Computed values

HSE06 on r2SCAN geometries run on cubic CSi (F-43m), B on C's site at the Si core of the Lomer edge dislocation, Burgers vector 1/2⟨110⟩, line along ⟨110⟩, glide plane (001), core structure: 5/7 ring, one defect per 12.3 Å of line (remark: the same calculation in r2SCAN missed its lab check in Si; the crystal between the cell's cores is strongly sheared) finished: segregation energy to the dislocation for charge state -1, sign chosen so that positive means attraction = 1.67 eV, segregation energy to the dislocation for charge state +1, sign chosen so that positive means attraction = 2.32 eV, segregation energy to the dislocation for charge state 0, sign chosen so that positive means attraction = 2.02 eV
HSE06 on r2SCAN geometries run on Si (Fd-3m), Zr on Si's site at the 90° Shockley partial, Burgers vector 1/6⟨112⟩, line along ⟨110⟩, glide plane (111), core structure: glide set, with the single-period reconstruction, one defect per 15.4 Å of line (remark: the same calculation in r2SCAN missed its lab check) finished: segregation energy to the dislocation with EF at VBM + 0.1 eV, sign chosen so that positive means attraction = 2.05 eV, segregation energy to the dislocation with EF at VBM + 0.98 eV, sign chosen so that positive means attraction = 2.20 eV